Computed values

| formula | symmetry | case | method | remark | result |
|---|---|---|---|---|---|
| monoclinic Cu2GeS3 | Cc | Ge on S's site, site 4a at 0.38 0.08 0.13, in the growth that favours it most | r2SCAN with HSE06 band edges | further charges may be stable | ΔEf(q = -1) with the Fermi energy at the VBM 1.74 eV; ΔEf(q = -2) with the Fermi energy at the VBM 2.99 eV |
| UO2Cl2 | #62 | substitutional vanadium on the U site, in equilibrium with the phases into which the crystal would decompose | r2SCAN with HSE06 band edges | - | ΔEf(q = +1) with the Fermi energy at the VBM 1.44 eV; ΔEf(q = 0) with the Fermi energy at the VBM 2.82 eV; ΔEf(q = -1) with the Fermi energy at the VBM 4.41 eV |
| thoreaulite (SnTa2O6) | - | point defect Vac_Ta, in the growth that favours it most | r2SCAN with HSE06 band edges | - | ΔEf(q = -3) with the Fermi energy at the VBM 9.62 eV; ΔEf(q = -5) with the Fermi energy at the VBM 11.59 eV |
| ordered Ga1.75Al0.25O3 | #2 | point defect Mg_Al, in the growth that favours it most | r2SCAN with HSE06 band edges | further charges may be stable | ΔEf(q = 0) with the Fermi energy at the VBM 2.04 eV; ΔEf(q = -1) with the Fermi energy at the VBM 3.29 eV |
| Ge(TeO3)2 | #14 | point defect Vac_O, site 4e at 0.19 0.09 0.24, in the growth that favours it most | r2SCAN with HSE06 band edges | further charges may be stable | ΔEf(q = +2) with the Fermi energy at the VBM -2.81 eV; ΔEf(q = +1) with the Fermi energy at the VBM -0.66 eV; ΔEf(q = 0) with the Fermi energy at the VBM 1.74 eV |
| CaY2O4 (calcium yttrium oxide) | #63 | point defect Vac_Y, in the growth that favours it most | r2SCAN with HSE06 band edges | further charges may be stable | ΔEf(q = -3) with the Fermi energy at the VBM 8.57 eV |
| Na14Mg2Te9 (sodium magnesium telluride) | #147 | point defect I_Te, site 1a at 0 0 0, in the growth that favours it most | r2SCAN+rVV10 with HSE06 band edges | - | ΔEf(q = +1) with the Fermi energy at the VBM -1.56 eV; ΔEf(q = 0) with the Fermi energy at the VBM 1.39 eV |
| Ca3In2Si3O12 | Ia-3d | Mg on In's site, in the growth that favours it most | r2SCAN with HSE06 band edges | further charges may be stable | ΔEf(q = 0) with the Fermi energy at the VBM 1.23 eV; ΔEf(q = -1) with the Fermi energy at the VBM 2.75 eV |